Computed values

PET-MAD-S 1.6 (machine-learned potential) predicts that VMo3 intermetallic [Immm, orthorhombic] has a shear modulus (Hill average) of 92.25 GPa, a Young's modulus (Hill average) of 237.5 GPa, a Poisson's ratio (Hill average) of 0.287, a longitudinal speed of sound in a polycrystal of 5.755 km/s, a transverse speed of sound in a polycrystal of 3.144 km/s and an elastic Debye temperature of 422.6 K.

r²SCAN predicts that Li2SrSnTe3Se [Cm, monoclinic] has a hole mass (harmonic mean over directions) of 0.602 m_e, a highest zone-centre vibration of the computed cell of 324.1 cm⁻¹ and an energy of mixing from Li2SrSnSe4 and Li2SrSnTe4 in the I-42m structure of 8.608 meV/atom.

r²SCAN predicts that vanadium chromium carbide (VCrC) [P3m1, trigonal] (remark: doubtful: the cells may be in different spin or electronic states, so their differences needn't come from the stated change) has a mean distance to the nearest neighbour of 1.971 Å.

HSE03 predicts that molybdenum iridium silicide (Mo2IrSi3) [P4/mmm, tetragonal] ((110) plane strained biaxially by +2%) has a calculated band gap of 0.00 eV.

r²SCAN predicts that Zr2Sn [P63/mmc] (remark: doubtful) has a resistivity at 300 K of 48.0 μΩ cm.

r2SCAN+D4 gives Ag6AsPS8 [Pm, monoclinic] a volume of 21.4 Å³/atom.

r²SCAN predicts that niobium tungsten oxide (NbWO4) [Pm, monoclinic] (remark: doubtful: it includes the strain energy of another functional's geometry) has an energy of mixing from NbO2 and WO2 in the R3m structure of -1.432 meV/atom.

r²SCAN gives Ba2Ag intermetallic [Amm2, orthorhombic] a density of 4.471 g/cm³, a mean distance to the nearest neighbour of 3.453 Å, a lattice constant a of 5.163 Å, a lattice constant b of 4.394 Å, a lattice constant c of 12.53 Å and a mean distance from the Ag site to its 7 nearest neighbours of 3.465 Å.

GGA-PBEsol gives calcium bismuth oxide (CaBi2O6) [P-31m, trigonal] a calculated smallest direct gap of 1.357 eV.

HISS gives YSc3C2S2 [P3m1, trigonal] (remark: doubtful) a calculated smallest direct gap of 1.553 eV.

GGA-PBEsol gives ScAlPAs [R3m, rhombohedral] (remark: without LO-TO splitting) a highest zone-center phonon of 415 cm-1.

TPSS gives HfZrMoRh intermetallic [P4mm, tetragonal] a formation energy of -0.49 eV/atom.